r2SCAN+U+rVV10 shifted to the HSE06 gap gives francium nickel chloride (Fr₂NiCl₄) in I4/mmm a threshold energy for direct absorption of 1 per micrometer of 4.24 eV, a computed E_onset − Eg of 0.18 eV, a threshold energy for direct absorption of 10 per micrometer of 4.31 eV, a linear absorption coefficient (direct transitions, 589 nm) of 0.00 per μm and a photovoltaic efficiency limit of a 0.5 μm film from direct optical transitions of 0.0 %.
r2SCAN+rVV10 predicts that InSr₂TeS₅ in Cmc2₁ has an average QTAIM atomic volume of Sr of 19.2 Å3, an average QTAIM atomic volume of In of 17.8 Å3, an average QTAIM atomic volume of Te of 23.3 Å3 and an average QTAIM atomic volume of S of 29.2 Å3.
r2SCAN predicts that Ca₂LaIr₂ intermetallic in Immm has a CIE 1976 lightness of 77, an a* value of -1, a b* coordinate in CIELAB colour space of 3 and a C*ab of 3.
r2SCAN gives barium palladium oxide (BaPd₆O₁₂) in C2/m an E_f of -0.81 eV/atom.
r2SCAN+rVV10 predicts that CaInBi₂ intermetallic in P4/mmm has an E_f of -0.42 eV/atom.
r2SCAN predicts that FeCo₆ intermetallic in R-3m has a saturation magnetisation μ_0M_s of 2.16 T and a spin polarization of the density of states at the Fermi level of -73 %.
r2SCAN predicts that AcOF in R-3m has an electron effective mass m* of 0.40 m₀.
r2SCAN+rVV10 gives C20H24CoN14O4 in P-1 a Co local moment of 2.59 μB.
r2SCAN gives sodium copper arsenide (Na₃Cu₃As₂) in R-3m an energy above the hull (EAH) of 0.0 meV per atom, an atomization energy per atom of 2.96 eV/atom and a crystal density of 4.40 g/cm³.
r2SCAN gives MnZr2TiS6 in R3 an elastic shear modulus of 36.3 GPa, a modulus of elasticity in tension of 94.9 GPa, a Poisson's ratio (μ) of 0.31, a crystal density of 3.91 g/cm³, a bulk modulus −V(∂P/∂V) of 81.4 GPa and a Ranganathan–Ostoja-Starzewski anisotropy index of 0.22.
r2SCAN+rVV10 predicts that cesium rubidium thallium chloride (CsRb₂TlCl₄) in P2/m has a hole mass parallel to the c-axis of 3.5 m₀, a hole effective mass along the b axis of 5.9 m₀ and an effective mass of holes normal to the (100) plane of 8.1 m₀.
r2SCAN gives Ir2TiAl in I4/mmm a magnitude of e²qQ/h at the Al site of 0.863 MHz and a highest-frequency Al NQR line of 0.259 MHz.